Simulation summary

low-density non-crystalline InGaZnO<sub>4</sub> (mass density 5.53 g/cm³), mean spectrum of 8 random O atoms, defect-free, quenched sample 3, 1 eV broadening, energy scale calibrated to ZnO's measured peak
functional: r2SCAN with a full core hole
remark: not checked against measurements; a learned potential made the glass
peak cross-section of the O K-edge absorption (1st of 2 peaks): 0.93 Mb
peak cross-section of the O K-edge absorption (2nd of 2 peaks): 0.74 Mb